Calculated properties

Q: What does HSE06@PBE give for the (100) surface of CsRbSe (P4/nmm) (8.6 Å film)?
A: The calculated minimum direct energy gap is 2.341 eV.

Task: estimate the HSE06@PBE result for a (001)-oriented slab of HfO2 (hafnia) (thickness ≈ 10 Å, Se substituted for the outermost O).
Answer: calculated minimum direct energy gap 3.589 eV

Task: estimate the HSE03 result for TiSnO4 (I-4m2).
Answer: calculated minimum direct energy gap 4.154 eV

Q: What does HSE06@PBE give for an isolated sheet of SSeSn (P63mc) (4-layer slab)?
A: The calculated minimum direct energy gap is 1.494 eV.